Compound, System, Method, Remark, Result
near-interface Si vacancy in Si₃N₄/Si(111), "Si side of interface 1, 1.7 Å in, site bound to 4 Si", HSE06, one site in one model; one charge is only metastable; the defect moves or rebonds away from this site; this method missed its lab check; includes rebonding, "unrelaxed charge transition level (-1 → 0, initial-state geometry) with respect to the valence band top of Si 0.59 eV; reorganization energy in the final charge state, q = -1 → 0 1.68 eV; configuration-coordinate difference ΔQ between the 0 and -1 charge states 13.3 amu^½ Å"
nitrogen on the silicon site near the SiO₂/silicon(001) interface, "Si side of interface 1, 8.9 Å in, site bound to 4 Si", HSE06, one site in one model; this method missed its lab check; includes rebonding, "unrelaxed charge transition level (+1 → 0, initial-state geometry) with respect to the valence band top of Si 0.75 eV; reorganization energy in the final charge state, q = +1 → 0 0.32 eV; unrelaxed charge transition level (0 → +1, initial-state geometry) with respect to the valence band top of Si -0.03 eV; reorganization energy in the final charge state, q = 0 → +1 0.47 eV; configuration-coordinate difference ΔQ between the +1 and 0 charge states 5.4 amu^½ Å"